{"compound": "TiF4 adsorbate on the (101) surface of α-cristobalite SiO2 with a single silanol coverage of 4.9 per nm²", "system": "not dissociated, surface concentration 0.61E14 cm-2", "method": "r²SCAN+rVV10", "remark": "this method missed its lab check", "E_ad (negative values indicate attraction to the surface) [eV]": -1.09}
{"compound": "CO2 adsorbed on clean Si(100)-(2×2), primitive cell, buckled dimers", "system": "not dissociated, surface concentration 0.85E14 cm-2", "method": "r²SCAN+rVV10", "remark": "this method missed its lab check", "E_ad (negative values indicate attraction to the surface) [eV]": -1.19}